formula & symmetry & case & measured & theory & computed band gap [eV] \\
\hline
Pd2Y3Zn & P-3m1 & - & - & r²SCAN & 0.00 \\
omega-titanium & - & (10-11)-oriented surface, 20.5 Å film & bulk Ti (P63/mmc): band gap 0 eV (a metal, no gap) & HSE & 0.00 \\
SrHF & P4/nmm & - & - & GGA-PBEsol & 2.65 \\
Ba2Bi2In3 & - & thin film exposing the (100) face, about 12 Å thick (on the ordered crystal's own axes), with As for the outermost Bi & - & HSE & 0.00 \\
Au2GeSb & R-3m & - & - & HSE & 0.00 \\
CdO7PbTa2 & Imma & - & - & LC-ωPBE & 8.50 \\
NaORb & P4/nmm & (100)-oriented surface, 6.1 Å film & - & r²SCAN & 1.20 \\
Co2Fe & C2/m & (001)-oriented surface, 11.9 Å film & - & r²SCAN & 0.00 \\